Within r2SCAN with HSE06 band edges, a $\mathrm{Be_{Ge}}$ center in tetragonal germania (in the growth that favours it most, with chemical potentials relative to the elements of -4.9 eV for Be and -3.25 eV for Ge) (remark: not checked against measurements) is found to have a formation energy at the VBM for charge state 0 of 5.45 eV, a formation energy at the VBM for charge state -1 of 5.54 eV, a formation energy at the VBM for charge state -2 of 6.97 eV and a defect formation energy E^f for a mid-gap Fermi level of 3.21 eV. A $\mathrm{Ba_{Al}}$ center in cubic InAl$_{3}$P$_{4}$ (space group P-43m) (an ordered alloy, in the growth that favours it most, with chemical potentials relative to the elements of -2.41 eV for Ba and -1.19 eV for Al) was studied in r2SCAN with HSE06 band edges (remark: not converged with the cell's size; an unsure finite-size correction; not checked against measurements), where its formation energy at the VBM for charge state +3 equals 3.21 eV. A $\mathrm{O_{As}}$ center in tetragonal Al$_{2}$SbAs (space group P-4m2) (an ordered alloy, in the growth that favours it most, with chemical potentials relative to the elements of -5.61 eV for O and -1.22 eV for As) was studied in r2SCAN+rVV10 with HSE06 band edges (remark: not checked against measurements), where its formation energy at the VBM for charge state +1 equals 2.48 eV, its formation energy at the VBM for charge state 0 equals 3.29 eV, its formation energy at the VBM for charge state -1 equals 3.96 eV and its defect formation energy E^f for a mid-gap Fermi level equals 3.15 eV. A $\mathrm{P_{Zn}}$ center in tetragonal MgZnSe$_{2}$ (space group P-4m2) (an ordered alloy, with the pure elements as reservoirs) was studied in HSE06 (remark: not checked against measurements), where its formation energy at the VBM for charge state -1 equals 6.28 eV and its formation energy at the VBM for charge state -2 equals 9.08 eV. A $\mathrm{Pd_{Nb}}$ center in ferroelectric lithium niobate (space group R3c) (with the pure elements as reservoirs) was studied in HSE06 (remark: a hybrid suits this metal reservoir poorly; not checked against measurements), where its formation energy at the VBM for charge state -3 equals 18.42 eV and its formation energy at the VBM for charge state -4 equals 22.94 eV. Within r2SCAN with HSE06 band edges, a $\mathrm{Na_{Ta}}$ center in LiNbO3-type lithium tantalate (in the growth that favours it most, with chemical potentials relative to the elements of -2.69 eV for Na and -8.51 eV for Ta) (remark: not checked against measurements) is found to have a formation energy at the VBM for charge state 0 of 6.74 eV. Within r2SCAN with HSE06 band edges, Au on In's site in InAl3As4 (space group P-43m) (an ordered alloy, in the growth that favours it most, with chemical potentials relative to the elements of 0 eV for Au and -0.7 eV for In) (remark: a lower state may be missing; not checked against measurements) is found to have a formation energy at the VBM for charge state +1 of 1.42 eV and a formation energy at the VBM for charge state 0 of 1.79 eV. A $\mathrm{B_{O}}$ center in Aurivillius-phase strontium bismuth tantalate (space group Cmc2$_{1}$) (on the 8b site with 1 Ta neighbours at a mean 1.89 Å, in the growth that favours it most, with chemical potentials relative to the elements of -3.26 eV for B and -2.25 eV for O) was studied in r2SCAN with HSE06 band edges (remark: an unsure finite-size correction; a lower state may be missing; not checked against measurements), where its formation energy at the VBM for charge state +5 equals -10.65 eV and its defect formation energy E^f for a mid-gap Fermi level equals -1.23 eV. Within r2SCAN with HSE06 band edges, a $\mathrm{Mn_{B}}$ center in zinc-blende boron phosphide (space group F-43m) (in the growth that favours it most, with chemical potentials relative to the elements of -0.71 eV for Mn and -0.46 eV for B) (remark: the defect may not keep this charge in a larger cell; not checked against measurements) is found to have a formation energy at the VBM for charge state +2 of 2.97 eV and a formation energy at the VBM for charge state -2 of 7.82 eV. Within r2SCAN with HSE06 band edges, a $\mathrm{Co_{Hf}}$ center in HZO (space group P-1) (an ordered alloy, in the growth that favours it most, with chemical potentials relative to the elements of -1.77 eV for Co and -9.21 eV for Hf) (remark: not checked against measurements) is found to have a formation energy at the VBM for charge state +1 of 1.86 eV, a formation energy at the VBM for charge state 0 of 2.73 eV, a formation energy at the VBM for charge state -1 of 4.12 eV, a formation energy at the VBM for charge state -2 of 6.49 eV, a formation energy at the VBM for charge state -3 of 11.72 eV and a defect formation energy E^f for a mid-gap Fermi level of 1.11 eV. Within r2SCAN+rVV10 with HSE06 band edges, a $\mathrm{K_{Cd}}$ center in cubic Mg$_{3}$CdTe$_{4}$ (space group P-43m) (an ordered alloy, in the growth that favours it most, with chemical potentials relative to the elements of -2.04 eV for K and -0.94 eV for Cd) (remark: not converged with the cell's size; not checked against measurements) is found to have a formation energy at the VBM for charge state -1 of 2.67 eV and a defect formation energy E^f for a mid-gap Fermi level of 1.30 eV. A substitutional Br impurity at the As site in Al8SbAs7 (space group F-43m) (ordered alloy, Wyckoff 24g, coordinated by 4 Al at an average distance of 2.47 Å, most favourable growth limit, chemical potentials relative to the elemental phases of -1.67 eV (Br) and -1.25 eV (As)) was studied in r2SCAN with HSE06 band edges (remark: not checked against measurements), where its formation energy at the VBM for charge state +2 equals 0.04 eV, its formation energy at the VBM for charge state +1 equals 1.47 eV, its formation energy at the VBM for charge state 0 equals 2.37 eV, its formation energy at the VBM for charge state -1 equals 4.39 eV, its formation energy at the VBM for charge state -2 equals 6.45 eV and its defect formation energy E^f for a mid-gap Fermi level equals 1.69 eV.